Calculated properties

## VPdS2 (space group P-6m2), (11-20) surface, 9.2 Å film
r2SCAN results
mean distance to the nearest neighbour: 2.272 Å
distance between the film's outermost nuclei: 8.017 Å
shortest distance between two atoms: 2.199 Å

## Pt2PdGe4 (space group R-3m), (11-20) surface, 9.9 Å film
r2SCAN results
mean distance to the nearest neighbour: 2.487 Å
distance between the film's outermost nuclei: 8.369 Å
shortest distance between two atoms: 2.410 Å

## GaAl₂P₂Sb(010) (space group Cm), 4.0 Å film
HSE06 results
mean distance to the nearest neighbour: 2.348 Å
distance between the film's outermost nuclei: 3.145 Å
shortest distance between two atoms: 2.288 Å

## FrLiPo(100) (space group P4/nmm), 15.4 Å film
HSE06 results
mean distance to the nearest neighbour: 3.190 Å
distance between the film's outermost nuclei: 13.50 Å
shortest distance between two atoms: 2.836 Å

## Mg2YNi, (001) film, about 12 Å thick (on the ordered crystal's own axes), with Zn for the outermost Mg
PBEsol results
mean distance to the nearest neighbour: 2.641 Å
height between the outermost atoms: 10.47 Å
distance from a replaced site to the nearest atom of the rest of the film: 2.408 Å

## TiPd₃Zn₂(101) (space group P4/mmm), 11.0 Å film
r2SCAN results
mean distance to the nearest neighbour: 2.602 Å
distance between the film's outermost nuclei: 10.12 Å
shortest distance between two atoms: 2.549 Å

## Y₃PdAg₂(110) (space group P4/mmm), 5.0 Å film
r2SCAN results
mean distance to the nearest neighbour: 2.854 Å
distance between the film's outermost nuclei: 2.609 Å
shortest distance between two atoms: 2.784 Å

## V₇W₆(101̄1) (space group R3̄m), 4.2 Å film
r2SCAN results
mean distance to the nearest neighbour: 2.424 Å
distance between the film's outermost nuclei: 3.068 Å
shortest distance between two atoms: 2.300 Å

## Y₃Ni₂Si₂(010) (space group Immm), 10.1 Å film
r2SCAN results
mean distance to the nearest neighbour: 2.529 Å
distance between the film's outermost nuclei: 8.194 Å
shortest distance between two atoms: 2.264 Å

## PdAu8Zn6 (space group R-3), (0001) surface, 10.6 Å film
r2SCAN results
mean distance to the nearest neighbour: 2.532 Å
distance between the film's outermost nuclei: 8.399 Å
shortest distance between two atoms: 2.467 Å

## PbB₂Se₄(100) (space group I422), 3.7 Å film
HSE06 results
mean distance to the nearest neighbour: 2.221 Å
distance between the film's outermost nuclei: 2.151 Å
shortest distance between two atoms: 2.059 Å

## ZrAuCu, (100)-cut slab, about 8 Å thick, with Ag for the outermost Au
PBEsol results
mean distance to the nearest neighbour: 2.691 Å
height between the outermost atoms: 6.938 Å
distance from a replaced site to the nearest atom of the rest of the film: 2.761 Å